rev-vdW-DF2//r2SCAN+rVV10 gives SiO2(101) (α-cristobalite, 4.9 single silanols per nm² as prepared) after adsorption of HCl to a coverage of 0.6 per nm² (in-plane supercell area: 1.63 nm2) an E_vac(modified) − E_vac(unmodified), each relative to the potential deep in the slab of -0.02 eV.
r2SCAN+rVV10 predicts that a rearranged model of amorphous InGaZnO4 with OH termination in which fluorine replaces 0.9 OH groups per square nanometer (in-plane supercell area: 1.16 nm2) (remark: one patch of a glass that a learned potential made) has an E_vac(modified) − E_vac(unmodified), each relative to the potential deep in the slab of 0.07 eV.
HSE06//r2SCAN+rVV10 predicts that the InP(110) surface carrying 1.4 adsorbed hydrogen atoms per nm², with no adsorbates beforehand (in-plane supercell area: 1.47 nm2) (remark: r2SCAN+rVV10 missed its lab check on level shifts) has an E_vac(modified) − E_vac(unmodified), each relative to the potential deep in the slab of -0.26 eV.
HSE06//r2SCAN+rVV10 predicts that initially clean AlN(10-10) with 3.2 nm⁻² of N replaced, each by 3 F (in-plane supercell area: 0.93 nm2) has an E_vac(modified) − E_vac(unmodified), each relative to the potential deep in the slab of 3.76 eV.
r2SCAN+rVV10 gives β-Si3N4(0001) precovered with 6.0 F/nm² and 6.0 NH/nm², with 1.3 N/nm² each then replaced by 3 F (in-plane supercell area: 1.50 nm2) (remark: a rebuilt layer, which a real surface needn't reach) an E_vac(modified) − E_vac(unmodified), each relative to the potential deep in the slab of 0.42 eV.
HSE06//r2SCAN+rVV10 gives hydroxylated rutile SnO2(110), with 4.7 terminal OH and 4.7 bridging OH per nm², after replacing 9.3 OH per nm² by Cl (1.29 nm² cell) (remark: sensitive to the slab's thickness) an E_vac(modified) − E_vac(unmodified), each relative to the potential deep in the slab of 1.22 eV.
rev-vdW-DF2//r2SCAN+rVV10 gives monolayer MoS2, after adsorbing 11.5 Cl per nm² (1.40 nm² cell) (remark: a rebuilt layer, which a real surface needn't reach) an E_vac(modified) − E_vac(unmodified), each relative to the potential deep in the slab of 0.72 eV.
HSE06//r2SCAN+rVV10 predicts that an originally bare rutile-type TiO2(110) slab with 2.6 O nm⁻² removed and 2 Cl added in place of each (in-plane supercell area: 1.15 nm2) (remark: a rebuilt layer, which a real surface needn't reach; sensitive to the slab's thickness) has an E_vac(modified) − E_vac(unmodified), each relative to the potential deep in the slab of 0.94 eV.
HSE06//r2SCAN+rVV10 gives a rearranged form of bare monoclinic HfO2(001), after adsorbing 8.5 HBr per nm² (1.05 nm² cell) (remark: a rebuilt layer, which a real surface needn't reach) an E_vac(modified) − E_vac(unmodified), each relative to the potential deep in the slab of 0.71 eV.
RPBE//r2SCAN+rVV10 gives fluorinated α-Al2O3(0001) (15.3 bridging F nm⁻²) after exchange of 4.4 O nm⁻² for 2 F apiece (in-plane supercell area: 1.37 nm2) (remark: a rebuilt layer, which a real surface needn't reach) an E_vac(modified) − E_vac(unmodified), each relative to the potential deep in the slab of 0.91 eV.
RPBE//r2SCAN+rVV10 predicts that Br-covered Si(100) at 10.2 Br atoms/nm², starting from the clean p(2×2) buckled-dimer surface (in-plane supercell area: 1.18 nm2) (remark: a rebuilt layer, which a real surface needn't reach; r2SCAN+rVV10 missed its lab check on level shifts) has an E_vac(modified) − E_vac(unmodified), each relative to the potential deep in the slab of 0.49 eV.
r2SCAN+rVV10 gives wurtzite ZnO(0001) hydroxylated with 5.6 bridging OH per nm², after substitution of 1.8 OH per nm² by Cl (in-plane supercell area: 1.08 nm2) (remark: a rebuilt layer, which a real surface needn't reach; the polar slab has an unscreened field) an E_vac(modified) − E_vac(unmodified), each relative to the potential deep in the slab of 1.37 eV.
r2SCAN+rVV10 gives initially bare GaAs(110), after adsorbing 0.7 HF per nm² (1.35 nm² cell) (remark: this method missed its lab check on level shifts) an E_vac(modified) − E_vac(unmodified), each relative to the potential deep in the slab of 0.21 eV.
r2SCAN+rVV10 predicts that O-covered Ge(100) at 9.4 O atoms/nm², starting from the clean p(2×2) buckled-dimer surface (in-plane supercell area: 1.28 nm2) (remark: a rebuilt layer, which a real surface needn't reach; this method missed its lab check on level shifts) has an E_vac(modified) − E_vac(unmodified), each relative to the potential deep in the slab of 0.65 eV.
RPBE//r2SCAN+rVV10 predicts that initially bare C-type (bixbyite) In2O3(111) after 2-for-1 substitution of F for O at 0.6 O sites per square nanometer (in-plane supercell area: 1.78 nm2) has an E_vac(modified) − E_vac(unmodified), each relative to the potential deep in the slab of 0.14 eV.
rev-vdW-DF2//r2SCAN+rVV10 gives the initially bare MgO(100) surface at HCl coverage of 0.7 nm⁻² (in-plane supercell area: 1.41 nm2) an E_vac(modified) − E_vac(unmodified), each relative to the potential deep in the slab of 0.85 eV.
rev-vdW-DF2//r2SCAN+rVV10 predicts that a rearranged form of bare β-Ga2O3(010), after adsorbing 10.2 HCl per nm² (1.37 nm² cell) (remark: a rebuilt layer, which a real surface needn't reach) has an E_vac(modified) − E_vac(unmodified), each relative to the potential deep in the slab of -0.02 eV.
HSE06//r2SCAN+rVV10 gives initially bare monoclinic ZrO2(-111), after replacing 0.8 O per nm² by S (1.33 nm² cell) an E_vac(modified) − E_vac(unmodified), each relative to the potential deep in the slab of 0.28 eV.
RPBE//r2SCAN+rVV10 gives surface-hydroxylated hexagonal La2O3(0001) with a rearranged, OH-bearing structure, after adsorption of 0.8 × 10¹⁴ HF molecules/cm² (in-plane supercell area: 1.20 nm2) (remark: a rebuilt layer, which a real surface needn't reach) an E_vac(modified) − E_vac(unmodified), each relative to the potential deep in the slab of 0.10 eV.
RPBE//r2SCAN+rVV10 gives a restructured amorphous Ta2O5 surface bearing OH groups following uptake of 0.8 HF per nm² (in-plane supercell area: 1.27 nm2) (remark: one patch of a glass that a learned potential made) an E_vac(modified) − E_vac(unmodified), each relative to the potential deep in the slab of 0.31 eV.
r2SCAN+rVV10 gives 4H-SiC(0001), with one H on each top Si atom, after adsorbing 1.0 O per nm² (in-plane supercell area: 0.98 nm2) (remark: on the hexagonally stacked one of this polytype's two terraces; this method missed its lab check on level shifts) an E_vac(modified) − E_vac(unmodified), each relative to the potential deep in the slab of -0.10 eV.